Simulation summary

With LAK on r2SCAN geometries, we obtain for an O atom (bonded to 2 In, 1 Ga and 1 Zn; 3.50 Å from the defect) at interstitial H (charge -1; as a hydroxyl; nearest metals Zn at 2.2 Å, Zn at 2.3 Å, In at 2.5 Å, In at 2.6 Å and In at 2.7 Å) in non-crystalline InGaZnO4 formed by cooling at 270 kelvin per picosecond (remark: such values missed their lab check; a learned potential made the glass; metals trap two of the electrons, and in HSE06 such forms are almost never as stable as charge +1; includes a lasting rearrangement of the glass) an electric quadrupole coupling constant C_Q of the O-17 nucleus of 3.47 MHz.